First-principles data

We ran r2SCAN on a Ga atom (bonded to 4 O; 3.84 Å from the defect) at an O vacancy with one H 2.9 Å away (charge -1; as H on metal; the missing O was bonded to 3 Ga; the metals nearest to the vacant site are Ga at 1.5 Å, Ga at 1.6 Å, Ga at 2.1 Å, Ga at 3.1 Å and Ga at 3.5 Å) in amorphous Ga-Zn oxide (Ga:Zn = 5:1) (remark: such values missed their lab check; a learned potential made the glass; metals trap two of the electrons) and found that its quadrupole coupling C_Q of ⁷¹Ga is -17.4 MHz and its field-gradient asymmetry η is 0.22. When a Ga atom (bonded to 5 O; 3.87 Å from the defect) at interstitial H (charge -1; as H on metal; nearest metals Ga at 1.6 Å, In at 2.1 Å, Ga at 3.0 Å, Ga at 3.0 Å and Ga at 3.3 Å) in amorphous In-Ga oxide (In:Ga = 1:5) is calculated with r2SCAN (remark: such values missed their lab check; a learned potential made the glass; usually not the lowest form at this charge), the quadrupole coupling C_Q of ⁷¹Ga is 13.5 MHz and the field-gradient asymmetry η is 0.82.